PBE predicts that O-site N (N$_\text{O}$) (site 3 of 4) in magnesium zinc oxide Mg$_5$ZnO$_6$ in P2/m (doped with 8.33% nitrogen) has a cell parameter a of 5.232 Å, a b of 3.012 Å, a unit-cell edge length c of 7.427 Å, a ⟨d⟩ from the doped site to its 6 NNs of 2.136 Å and a volumetric strain based on volume per atom of 0.721 %.